Computed values

Within HISS, interstitial O near the interface of SiO2 on 4H-SiC(11-20) (0.4 Å into the amorphous SiO2 from interface 2, bonded to 1 C + 2 Si at charge 0, bonded to 2 Si at charge -2) (remark: one site in one model; its rebonding leaves an atom further out short of a bond; its depth differs with its charge; the same calculation in HSE06 missed its lab check) is found to have a transition level above valence band of 4H-SiC (0/-1) of 2.01 eV and a transition level above valence band of 4H-SiC (-1/-2) of 2.44 eV.

Within HSE06, interstitially incorporated O close to where the Al2O3 film meets the 4H-SiC(0001) substrate (5.0 Å into the 4H-SiC from interface 2 (4H-SiC C face (000-1) against Al2O3), q=+2 bonding 1 C + 2 Si, q=-2 bonding 3 Si) (remark: one site in one model; one charge is only metastable; this method missed its lab check) is found to have a transition level above valence band of 4H-SiC (+2/+1) of -0.21 eV, a transition level below conduction band of 4H-SiC (+2/+1) of 3.34 eV, a transition level above valence band of amorphous Al2O3 (+2/+1) of 2.34 eV and a transition level below conduction band of amorphous Al2O3 (+2/+1) of 3.10 eV.